First-principles data

PBEsol gives Hf2ScMgN (P4/mmm) a bulk resistivity × MFP, basal plane of 15.58 10⁻¹⁶ Ω m², a (ρλ)_c of 13.82 10⁻¹⁶ Ω m², a Hill-averaged Poisson ratio of 0.227, a longitudinal sound speed in the polycrystalline material of 5.382 km s⁻¹, a transverse acoustic velocity vT in polycrystalline form of 3.199 km s⁻¹ and an elastic-constant Debye temperature TD of 406.8 K.
r2SCAN predicts that MgAgZn (I4mm) has a bulk resistivity × MFP, basal plane of 9.284 10⁻¹⁶ Ω m².
r2SCAN predicts that NiZn3 (I4/mmm) has a bulk resistivity × MFP, basal plane of 9.139 10⁻¹⁶ Ω m² and a (ρλ)_c of 15.91 10⁻¹⁶ Ω m².
r2SCAN gives TiAuIn2 (P4/mmm) a bulk resistivity × MFP, basal plane of 17.55 10⁻¹⁶ Ω m² and a (ρλ)_c of 12.86 10⁻¹⁶ Ω m².
PBEsol gives NiTi2La (P4/mmm) (at the lattice parameters of LaSc2Ni) a bulk resistivity × MFP, basal plane of 9.642 10⁻¹⁶ Ω m² and a (ρλ)_c of 12.57 10⁻¹⁶ Ω m².
r2SCAN predicts that AuV (P4/mmm) has a bulk resistivity × MFP, basal plane of 5.353 10⁻¹⁶ Ω m² and a (ρλ)_c of 10.09 10⁻¹⁶ Ω m².
LDA predicts that fluorite-type cobalt disilicide (Fm-3m) ((111) in-plane biaxial strain of +2%, no out-of-plane cell relaxation) has a bulk resistivity × MFP, basal plane of 9.398 10⁻¹⁶ Ω m², a (ρλ)_c of 9.231 10⁻¹⁶ Ω m², an elastic strain energy of 13.90 meV/atom and a direction-averaged in-plane stress σip (positive for tension) of 8.659 GPa.
r2SCAN gives GaAu (P63/mmc) a bulk resistivity × MFP, basal plane of 9.272 10⁻¹⁶ Ω m² and a (ρλ)_c of 10.35 10⁻¹⁶ Ω m².
PBEsol predicts that Ta2RuAl3 (R-3m) has a bulk resistivity × MFP, basal plane of 10.23 10⁻¹⁶ Ω m², a (ρλ)_c of 16.26 10⁻¹⁶ Ω m², a Hill-averaged Poisson ratio of 0.267, a longitudinal sound speed in the polycrystalline material of 5.791 km s⁻¹, a transverse acoustic velocity vT in polycrystalline form of 3.267 km s⁻¹ and an elastic-constant Debye temperature TD of 437.3 K.
PBEsol predicts that GaNb2 (I4/mmm) has a bulk resistivity × MFP, basal plane of 14.22 10⁻¹⁶ Ω m² and a (ρλ)_c of 5.951 10⁻¹⁶ Ω m².
r2SCAN predicts that Pd2Cu (I4/mmm) (on the lattice of Au2Cu) has a bulk resistivity × MFP, basal plane of 7.744 10⁻¹⁶ Ω m² and a (ρλ)_c of 10.11 10⁻¹⁶ Ω m².
BEEF-vdW predicts that TiSn2 (I4/mmm) has a bulk resistivity × MFP, basal plane of 9.320 10⁻¹⁶ Ω m² and a (ρλ)_c of 10.08 10⁻¹⁶ Ω m².
r2SCAN predicts that AuSn2In (I-4m2) has a bulk resistivity × MFP, basal plane of 12.21 10⁻¹⁶ Ω m² and a (ρλ)_c of 8.699 10⁻¹⁶ Ω m².
r2SCAN predicts that LaNi2Ga (R-3m) has a bulk resistivity × MFP, basal plane of 9.501 10⁻¹⁶ Ω m² and a (ρλ)_c of 15.52 10⁻¹⁶ Ω m².
PBEsol predicts that BaAgZnAs2 (I-4m2) has a bulk resistivity × MFP, basal plane of 26.48 10⁻¹⁶ Ω m², a (ρλ)_c of 15.74 10⁻¹⁶ Ω m², a Hill-averaged Poisson ratio of 0.343, a longitudinal sound speed in the polycrystalline material of 3.589 km s⁻¹, a transverse acoustic velocity vT in polycrystalline form of 1.755 km s⁻¹ and an elastic-constant Debye temperature TD of 208.6 K.
PBEsol gives Si3C (P3m1) (at 20 GPa) a bulk resistivity × MFP, basal plane of 7.539 10⁻¹⁶ Ω m² and a (ρλ)_c of 8.431 10⁻¹⁶ Ω m².
r2SCAN+SOC predicts that VPt (P4/mmm) has a bulk resistivity × MFP, basal plane of 8.034 10⁻¹⁶ Ω m² and a (ρλ)_c of 10.67 10⁻¹⁶ Ω m².
PBEsol gives RhTa2Zr2 (I4/mmm) a bulk resistivity × MFP, basal plane of 7.360 10⁻¹⁶ Ω m², a (ρλ)_c of 18.10 10⁻¹⁶ Ω m², a Hill-averaged Poisson ratio of 0.349, a longitudinal sound speed in the polycrystalline material of 4.526 km s⁻¹, a transverse acoustic velocity vT in polycrystalline form of 2.181 km s⁻¹ and an elastic-constant Debye temperature TD of 277.6 K.
r2SCAN predicts that dizirconium carbide (Zr2C) (R-3m) has a bulk resistivity × MFP, basal plane of 12.29 10⁻¹⁶ Ω m² and a (ρλ)_c of 26.39 10⁻¹⁶ Ω m².
r2SCAN predicts that SnMo2N (R3m) has a bulk resistivity × MFP, basal plane of 10.60 10⁻¹⁶ Ω m².
N12 gives TiNb2 (I4/mmm) a bulk resistivity × MFP, basal plane of 4.373 10⁻¹⁶ Ω m² and a (ρλ)_c of 7.259 10⁻¹⁶ Ω m².
r2SCAN gives LaYSeP (R3m) a bulk resistivity × MFP, basal plane of 17.81 10⁻¹⁶ Ω m².
PBEsol gives RhTi3Hf2 (R-3m) a bulk resistivity × MFP, basal plane of 14.70 10⁻¹⁶ Ω m², a (ρλ)_c of 12.47 10⁻¹⁶ Ω m², a Hill-averaged Poisson ratio of 0.334, a longitudinal sound speed in the polycrystalline material of 4.707 km s⁻¹, a transverse acoustic velocity vT in polycrystalline form of 2.350 km s⁻¹ and an elastic-constant Debye temperature TD of 302.8 K.
PBEsol gives ZrHfMo (I4mm) a bulk resistivity × MFP, basal plane of 5.814 10⁻¹⁶ Ω m² and a (ρλ)_c of 11.28 10⁻¹⁶ Ω m².
optPBE-vdW predicts that PtScMg (I4mm) (at the lattice parameters of MgScNi) has a bulk resistivity × MFP, basal plane of 13.27 10⁻¹⁶ Ω m² and a (ρλ)_c of 9.556 10⁻¹⁶ Ω m².
r2SCAN gives WHf2Zr (P4/mmm) a bulk resistivity × MFP, basal plane of 5.395 10⁻¹⁶ Ω m² and a (ρλ)_c of 13.61 10⁻¹⁶ Ω m².
r2SCAN predicts that PtPd (P63/mmc) (on the lattice of PtAu) has a bulk resistivity × MFP, basal plane of 4.264 10⁻¹⁶ Ω m² and a (ρλ)_c of 9.085 10⁻¹⁶ Ω m².
r2SCAN predicts that InZn2Pt (I-4m2) has a bulk resistivity × MFP, basal plane of 13.40 10⁻¹⁶ Ω m² and a (ρλ)_c of 21.67 10⁻¹⁶ Ω m².
PBEsol predicts that Ta2W3Ge (R-3m) has a bulk resistivity × MFP, basal plane of 30.71 10⁻¹⁶ Ω m², a (ρλ)_c of 25.03 10⁻¹⁶ Ω m², a Hill-averaged Poisson ratio of 0.297, a longitudinal sound speed in the polycrystalline material of 5.037 km s⁻¹, a transverse acoustic velocity vT in polycrystalline form of 2.709 km s⁻¹ and an elastic-constant Debye temperature TD of 353.6 K.
PBEsol predicts that face-centered tetragonal indium has a bulk resistivity × MFP, basal plane of 7.309 10⁻¹⁶ Ω m² and a (ρλ)_c of 6.994 10⁻¹⁶ Ω m².
PBEsol gives Au3Pt (I4/mmm) a bulk resistivity × MFP, basal plane of 11.27 10⁻¹⁶ Ω m² and a (ρλ)_c of 9.655 10⁻¹⁶ Ω m².
r2SCAN+rVV10 gives Zr2CO (R-3m) (at 6 GPa) a bulk resistivity × MFP, basal plane of 9.000 10⁻¹⁶ Ω m² and a (ρλ)_c of 25.67 10⁻¹⁶ Ω m².